DFT results

formula  case  theory  remark  result
low-density amorphous InGaZnO₄ (5.24 g/cm³)  O atom (bonded to 1 Ga and 2 Zn at 1.84 to 1.93 Å), no defects, quench #2  r²SCAN  such values missed their lab check; a learned potential made the glass  oxygen-17 quadrupolar coupling C_Q 4.11 MHz; η (EFG) 0.26
dried amorphous SiO2, with strained, exposed Si and 1.4 free OH per nm²  surface O atom (bonded to Si, and to Si of the adsorbate; 0.8 Å below the adsorbate-free surface's top heavy atom) beside reacted SiH2I2 (split into HI2Si (on O) and H (on Si)), coverage 0.69 per nm²  r²SCAN ΔSCF on r²SCAN+rVV10 geometries  its lab check passed, but had no case like this; one small patch, and a learned potential made the glass; the surface is metastable, as it has a lower form; other products may be lower  O 1s core-level binding energy (CLBE, from the surface's pre-adsorption vacuum level, aligned to one measured peak) 537.84 eV; O 1s BE shift from the substrate signal -0.33 eV; initial-state contribution to the substrate-referenced oxygen 1s binding-energy shift 0.04 eV; final-state contribution to the O 1s core-level shift relative to the substrate peak -0.37 eV